Calculated properties

* bixbyite In$_2$O$_3$ (Ia$\bar{3}$, No. 206), Mo-for-In substitution neighboring a Mg-for-In substitution, charge +1, spin 1/2, on the In site with 6 O at a mean 2.18 Å and the In site with 6 O at a mean 2.19 Å, about C1 symmetry, nucleus: In with 6 O at 2.12 to 2.27 Å, 3.4 Å from the atom with the most spin: r²SCAN on HSE06 geometries quadrupole coupling eQVzz/h of ¹¹⁵In 118 MHz, net spin on the atom (in its Voronoi cell) 0.011 electrons